At the PBEsol on rescaled r2SCAN geometries level, the substitutional Ti-Ti pair on Ru sites in Ru (ruthenium) (#194) (96-site cell, d_pair = 2.81 Å, site-to-site distance 2.65 Å, 4 host neighbors in common) (remark: the same calculation in r2SCAN missed its lab check on indium's pairs in Cu and Ag) shows a binding energy of the complex (positive if association is favoured) of -0.255 eV.

According to r²SCAN, an O atom (bonded to 2 Ga and 1 Zn; 2.64 Å from the defect) at an O vacancy holding one H (charge +1; as H on metal; the missing O was bonded to 2 In and 1 Ga; nearest metals Ga at 1.5 Å, In at 2.2 Å, In at 2.7 Å, Ga at 3.5 Å and Ga at 3.6 Å) in amorphous InGaZnO4 (cooled at 270 K/ps) (remark: such values missed their lab check; a learned potential made the glass) has a C_Q (e²qQ/h) of ¹⁷O of 5.59 MHz and an asymmetry ηQ of the quadrupole coupling tensor of 0.64.

At the r2SCAN+rVV10//rev-vdW-DF2 level, MoOCl3 adsorbed on Mo(110) precovered with 5.3 Cl per nm² (1.12 nm² cell) (remark: the same calculation in rev-vdW-DF2 missed its lab check on clean surfaces; the layer rearranges into a higher form than its reference, and a lower one may exist; it may split as it lands; an adsorbed state may be short-lived) shows a coverage-induced change in adsorption energy from the clean surface (positive if weaker) of 1.70 eV.

At the r2SCAN on HSE06 geometries level, the complex formed by As replacing Si and N replacing O (AsSi–NO) in α-quartz silica (#154) (charge -1, spin 1/2, about C1 symmetry, nucleus: Si with 4 O at 1.61 to 1.62 Å, 3.14 Å from the atom with the most spin) (remark: this charge is never the stable one) shows an atomic spin population (Voronoi partitioning) of 0.006 electrons.

According to r2SCAN+rVV10, HfCl4 adsorbed on a full inhibitor layer of acetic acid (bound by AcOH → C2H3O2* + ½ H2; 7.4 per nm²), less one molecule per cell, on bare W(110) (1.48 nm² cell) (remark: a better pose may have been missed) has a closest Hf···C contact, Hf of the molecule to C of an inhibitor of 3.82 angstrom, a h(Hf) of the precursor above the uppermost heavy atom of the unperturbed layer of 3.8 angstrom and a total Bader charge of the adsorbed molecule of -0.11 e.

According to r2SCAN with semicore states, a Zn atom (bonded to 4 O at 1.97 to 2.10 Å) in amorphous gallium zinc oxide with an atomic Ga:Zn ratio of 5:1 (sample 2, generated by quenching, no defect introduced) (remark: such values missed their lab check; a learned potential made the glass) has a QCC C_Q for Zn-67 of 17.8 MHz.

At the PBE0-D3(BJ) level, the gas-phase reaction HfCl3(SH) → HfCl3 + SH shows a R(Hf-S_LG) in the reactant, LG = leaving group of 2.399 angstrom, a cumulative Wiberg-Mayer bond order of the leaving ligand to the remaining fragment of 1.12, a compliance-based force constant of the bond that breaks of 216 N/m, a QTAIM charge of the leaving ligand in the reactant of -0.52 e and a De to unrelaxed fragments of 414 kJ mol⁻¹.

At the B2GP-PLYP-D3(BJ)//ωB97X-D3(BJ) level, gaseous SiI3 (name: triiodosilyl radical) (remark: not checked against measurements) shows a vertical IP of 7.91 eV, a VEA of 2.25 eV, an adiabatic EA of 3.16 eV and an E(neutral) − E(anion) at the anion's equilibrium geometry of 3.59 eV.

At the rev-vdW-DF2 level, CH2NC(CH3)NC adsorbed on the Co/Si-terminated CoSi(100) surface (remark: this method missed its lab check) shows a ΔE_form with CH4, NH3 and H2 gases as the energy reference of 4.99 eV.

At the HSE06 (partly with r2SCAN force constants) + T-matrix and Boltzmann transport level, H at an interstitial site (H_i) in 4H-silicon carbide (#186) (4H polytype, +1 charge state, free-carrier scattering neglected, directionally averaged) (remark: the same calculation in r2SCAN missed its lab check on dopants that give free carriers; the defect's scattering is probably a little low; rough, as an atom is too loosely held to be harmonic) shows a defect density threshold for 10% suppression of κph at T = 300 K of 3.1e+18 per cm³ and a defect density threshold for 50% suppression of κph at T = 300 K of 1.1e+20 per cm³.

According to binary-encounter-Bethe (BEB) theory on Hartree-Fock orbitals with an ωB97M-V threshold, gaseous FSO3H (name: fluorosulfonic acid) (remark: not checked against measurements) has an electron impact energy at maximum σ_ion of 110 eV.

According to PBEsol, the complex formed by a W-site vacancy and H at an interstitial site (V_W–H_i) in 2H-tungsten diselenide (#194) (2H polytype, at the measured lattice, charge -1, C2v symmetry, local vibrational mode: the 3rd highest of 3, a bend or wag of H across its bonds to W and W) (remark: the ground state's spin is unsure; may depend on the cell's size and k-points) has a harmonic vibrational wavenumber of 734 1/cm.

According to transition-state theory on optB88-vdW//r2SCAN+rVV10 (no better than guessing on published processes), the initial uptake of HfI4 after the inhibitor bis(dimethylamino)dimethylsilane (100 Pa; a layer with a one-molecule gap in each cell wherever it stays) on clean W(110) surface versus an a-SiO2 surface with 4.1 OH groups per nm² (precursor pressure at the surface 10 Pa) (remark: r2SCAN+rVV10 missed its lab check on sticking probabilities; first steps on ideal surfaces, not a film's selectivity; one patch of a glass that a learned potential made; the reference surface relaxed to a lower form; the slab has a lower form; this approach missed its lab check on selectivity; uptake on SiO2 may be too high; uptake on W(110) may be too high) has a log10 of the relative uptake rate on W(110) versus SiO2 at 150 °C of 0.5, a log10 of the relative uptake rate on W(110) versus SiO2 at 250 °C of 1.4 and a log10 of the relative uptake rate on W(110) versus SiO2 at 350 °C of 2.0.

At the ωB97M-V/SMD//B3LYP-D4 level, the oxidation of the Si-Si bond in the silicon cluster model Si(SiH3)(OH)F-SiH3 by H2O2 in aqueous solution (stepwise oxidative pathway, 1 M etchant, 3 added explicit waters) (remark: this method missed its lab check; the change with temperature is unreliable) shows a Gibbs free energy barrier at 80 °C (largest rise from the reactants or any preceding minimum) of 103.0 kJ mol⁻¹ and a log10(k_Eyring/s⁻¹) per bond at 80 °C with 1 mol/L etchant of -2.4.

At the rev-vdW-DF2 level, an ordered monolayer of the alcohol C12H26O (R-OH → RO* + H*, R = dodecyl, H* on a surface anion) on unmodified HfO2(-111) in the monoclinic phase (coverage 4.58 molecules nm⁻², 2 per surface cell) (remark: protons moved, so the layer isn't quite the equation's product) shows a number of gauche defects in the tails of 0 per cell, a mean number of surface anchoring bonds of 1 per molecule and an average O(molecule)–Hf(surface) bond distance of 2.17 angstrom.

At the rev-vdW-DF2 level, the reaction MoO2Br2* + H* → MoO2Br* + HBr* on Si-terminated tetragonal MoSi2(112) (remark: this method missed its lab check) shows an E_act vs. separately adsorbed reactants of 1.26 eV.